Q: What does an optimally tuned hybrid (PBE-based) give for F5GaMg (space group #15)?
A: The tuned short-range exact-exchange mixing parameter is 45.4 % and the spread of the WF selected for tuning is 0.58 Å².

Task: estimate the an optimally tuned hybrid (PBE-based) result for AsMgPSi (space group #9).
Answer: tuned short-range exact-exchange mixing parameter 28.2 % and spread of the WF selected for tuning 3.11 Å²

Q: What does an optimally tuned hybrid (PBE-based) give for O4SnSr2 (space group #138)?
A: The tuned short-range exact-exchange mixing parameter is 25.6 % and the spread of the WF selected for tuning is 1.18 Å².

Task: estimate the an optimally tuned hybrid (PBE-based) result for TlCaAsO4·6H2O (space group Pmn21).
Answer: tuned short-range exact-exchange mixing parameter 29.2 % and spread of the WF selected for tuning 2.79 Å²

Q: What does an optimally tuned hybrid (PBE-based) give for AgAl3As2Te2 (space group #115)?
A: The tuned short-range exact-exchange mixing parameter is 35.7 % and the spread of the WF selected for tuning is 3.03 Å².

Q: What does an optimally tuned hybrid (PBE-based) give for As2Ba (space group #7)?
A: The tuned short-range exact-exchange mixing parameter is 22.1 % and the spread of the WF selected for tuning is 4.36 Å².

Q: What does an optimally tuned hybrid (PBE-based) give for YPtSb (space group F-43m)?
A: The tuned short-range exact-exchange mixing parameter is 17.4 % and the spread of the WF selected for tuning is 4.85 Å².

Task: estimate the an optimally tuned hybrid (PBE-based) result for HgAs2O6 (space group P-31m).
Answer: tuned short-range exact-exchange mixing parameter 24.4 % and spread of the WF selected for tuning 0.85 Å²

Task: estimate the an optimally tuned hybrid (PBE-based) result for SrCuScTe3 (space group Cmcm).
Answer: tuned short-range exact-exchange mixing parameter 33.5 % and spread of the WF selected for tuning 3.09 Å²

Q: What does an optimally tuned hybrid (PBE-based) give for Ag2AlBSe4 (space group #82)?
A: The tuned short-range exact-exchange mixing parameter is 32.7 % and the spread of the WF selected for tuning is 2.50 Å².

Task: estimate the an optimally tuned hybrid (PBE-based) result for tetragonal CsO4Re (space group #88).
Answer: tuned short-range exact-exchange mixing parameter 28.8 % and spread of the WF selected for tuning 3.19 Å²

Task: estimate the an optimally tuned hybrid (PBE-based) result for RbMgSbO4·6H2O (space group #31).
Answer: tuned short-range exact-exchange mixing parameter 28.4 % and spread of the WF selected for tuning 2.56 Å²